DFT results

According to PET-OMAD-S (machine-learned potential), 6H-SiC in P63mc, #186 has a bulk modulus of 213 GPa. As measured, SiC (P63mc) has a bulk modulus of 230.2 GPa (6H, pressure derivative fixed at 4, XRD).
According to LAK, MgGeN2 in P3m1, #156 (remark: without LO-TO splitting) has a highest zone-center phonon frequency of 834 cm-1.